bulk diffusion of Ru in fcc Ir / DFT (PBEsol) (remark: the same calculation in r2SCAN missed its lab check; not relaxed in its magnetic state) / migration energy of the Ru–vacancy pair on Ir sites: 3.00 eV